Compound	Space group	System	Functional	Remark	Result
molybdenum (Mo)	Im$\bar{3}$m	Ru_Mo-C_i pair, 108-site cell, d$_{pair}$ = 2.11 Å, 4 host neighbors in common, CN(C–Mo) = 5	DFT (r2SCAN)	not checked against measurements; may not be converged with the k-mesh	binding energy (positive for attraction) -0.013 eV
Ru (ruthenium metal)	P6_3/mmc	defect pair of interstitial oxygen and off-center fluorine substituting for ruthenium, 96-site cell, pair separation 3.32 Å, no common host neighbours, F with 3 and O with 4 Ru neighbours	PBEsol on rescaled r2SCAN geometries	not checked against measurements; may include binding to the vacancy beside F; the interaction reaches far, so further shells and periodic images may matter	binding energy (positive for attraction) 0.133 eV
ruthenium aluminide (RuAl)	Pm$\bar{3}$m	N–N interstitial–interstitial complex, CsCl-type structure, 108-site supercell, separation 2.43 Å, 1 shared host neighbour, each N with 2 Al and 2 Ru neighbours	RPBE on rescaled r2SCAN geometries	not checked against measurements	binding energy (positive for attraction) -0.628 eV
one Ca atom on free-standing pristine monolayer GaS	-	-	r2SCAN+rVV10	this method missed its lab check	depth of the deepest binding site below the free-atom energy (positive if bound) 1.80 eV; saddle-point energy for passing through, measured from the free-atom limit 0.63 eV; lowest-energy-site energy with respect to bulk calcium 0.43 eV; formation energy of the pass-through transition state, referenced to bulk Ca 2.87 eV
copper (Cu)	Fm$\bar{3}$m	Mn_Cu-O_i pair, 108-site cell, d$_{pair}$ = 1.85 Å, 3 host neighbors in common, CN(O–Cu) = 3	RPBE on rescaled r2SCAN geometries	not checked against measurements	binding energy (positive for attraction) 0.256 eV
NiSi	Pnma	As-O pair (As on Si's site and O off-centre on a vacant Ni site), MnP type structure, 96-site supercell, 4.28 Å apart, on lattice sites 3.93 Å apart, sharing no host neighbours, O beside 3 Si	DFT (r2SCAN)	not checked against measurements; may include binding to the vacancy beside O	binding energy (positive for attraction) 0.019 eV
one O atom on free-standing monolayer h-BN with a 21.8° tilt boundary of pentagons and heptagons, with B-B bonds	-	the relaxed defect's two sides differ, and one is called the upper	HSE06-D3(BJ) on r2SCAN+rVV10 geometries	barely checked against measurements	E(host) + E(free atom) − E(host + atom) at the lowest-energy site 6.81 eV; E(adsorbed) − E(sheet) − ½E(O$_2$), deepest site -4.13 eV; deepest-site energy referenced to an adatom on the defect-free sheet -5.41 eV
Ir	Fm-3m	O-S pair (O off-centre on a vacant Ir site and S off-centre on a vacant Ir site), 108-site supercell, 3.86 Å apart, on lattice sites 3.85 Å apart, sharing no host neighbours, O beside 3 Ir, S beside 4 Ir	RPBE on rescaled r2SCAN geometries	the same calculation in r2SCAN missed its lab check on indium's pairs in Cu and Ag; may include binding to the vacancies beside the guests	binding energy (positive for attraction) 0.164 eV
niobium metal (Nb)	Im$\bar{3}$m	H_i-O_i defect pair, 108-atom host supercell	DFT (r2SCAN)	not checked against measurements	E$_b$ of the most stable configuration found (E$_b$ > 0 for attraction) 0.059 eV
1T-ZrS$_2$ monolayer, free-standing, with one top-side S point vacancy and one Cd atom	-	-	RPBE on r2SCAN+rVV10 geometries	the same calculation in r2SCAN+rVV10 missed its lab check	depth of the deepest binding site below the free-atom energy (positive if bound) 0.32 eV; saddle-point energy for passing through, measured from the free-atom limit 3.01 eV; energy relative to an adatom on the pristine sheet at its deepest site -0.54 eV; E$_{TS}$ for penetration vs. adatom on the pristine sheet 2.79 eV
CuAl2	I4/mcm	Mn-N pair (Mn on Cu's site and interstitial N), θ phase structure, 96-site supercell, 3.87 Å apart, sharing 1 host neighbour, N beside 4 Al	DFT (r2SCAN)	not checked against measurements; the functionals find different magnetic states; may not be converged with the k-mesh	binding energy (positive for attraction) 0.028 eV
one Se atom on a free-standing h-BN sheet, one layer thick, with a 21.8° tilt boundary of pentagonal and heptagonal rings containing N–N bonds	-	side-asymmetric relaxed defect, upper side defined by convention	HSE06-D3(BJ) on r2SCAN+rVV10 geometries	barely checked against measurements	E(host) + E(free atom) − E(host + atom) at the lowest-energy site 1.24 eV; deepest-site energy referenced to an adatom on the defect-free sheet -0.76 eV
one P atom on free-standing monolayer h-BN with a four-atom hole (one N and its three neighbours) whose 6 rim atoms are replaced by O	-	-	rev-vdW-DF2 on r2SCAN+rVV10 geometries	barely checked against measurements	E(host) + E(free atom) − E(host + atom) at the lowest-energy site 0.19 eV; deepest-site energy referenced to an adatom on the defect-free sheet -0.03 eV
Sc/1H-WS$_2$ free-standing monolayer with two adjacent top-face S monovacancies (one Sc atom)	-	-	HSE06+rVV10 on r2SCAN+rVV10 geometries	the same calculation in r2SCAN+rVV10 missed its lab check	depth of the deepest binding site below the free-atom energy (positive if bound) 4.88 eV; saddle-point energy for passing through, measured from the free-atom limit 0.47 eV; energy relative to an adatom on the pristine sheet at its deepest site -3.45 eV; E$_{TS}$ for penetration vs. adatom on the pristine sheet 1.90 eV
cobalt (Co)	Fm$\bar{3}$m	Ru_Co-O_i pair, N = 108 sites, r = 3.97 Å, 1 common host neighbour, neighbours of O: 6 Co, moments aligned parallel	PBEsol on rescaled r2SCAN geometries	not checked against measurements	binding energy (positive for attraction) -0.002 eV
Al	Fm-3m	Co-N pair (Co on Al's site and interstitial N), 108-site supercell, 3.46 Å apart, sharing 2 host neighbours, N beside 4 Al	DFT (r2SCAN)	not checked against measurements; may not be converged with the k-mesh	binding energy (positive for attraction) -0.013 eV